DFT results

SiP (silicon monophosphide), 2D form, in the GeP lattice by PBEsol => mean distance to the nearest neighbour 2.288 Å, height between the outermost atoms 4.566 Å, mean distance from the Si site to its 4 nearest neighbours 2.313 Å
RuCu9Al2 in P-3m1, at 2.5 GPa by SevenNet-0 (machine-learned potential) => volume 12 Å³/atom
ordered Ga₀.₅Al₀.₅P₀.₅Sb₀.₅ in No. 156 by HSE06 => calculated band gap 0.8 eV
Ni₃Cu₃Sn₂ in No. 6, -2% [100] uniaxial strain by revPBE+SOC => density of states within about 0.2 eV of the Fermi level 0.494 states/eV per atom